First-principles data

Formula & Space group & System & Theory & Remark & Result \\
\hline
HoY2O4I & P4/mmm & - & PBEsol & - & E$_{form}$ -3.24 eV per atom \\
Sc3Ni2Cu & P-3m1 & - & HISS & - & average volume per atom 16.2 A^3/atom \\
PbMg$_{2}$Cl$_{6}$ & No. 162 & - & TASK & doubtful & directional harmonic mean hole mass ⟨1/m$_{h}$*⟩⁻¹ 1.129 m_0 \\
PtTl$_{2}$F$_{6}$ & No. 164 & uniaxial strain ε = -1.5% along [1$\bar{1}$00] & PBEsol & - & R(589 nm) 14.03 %; real part of the complex refractive index at 589 nm 2.198; extinction coefficient at 589 nm 0.003; real part of the complex refractive index at 193 nm 2.669; extinction coefficient at 193 nm 1.090 \\